DFT results

Mo2N (P-31m) by rMS-RPBEl -> ΔEf -0.14 eV per atom [experiment: Mo2N (phase not stated): formation enthalpy = -19.5 kcal/mol, or -0.2819 eV/atom (298 K)]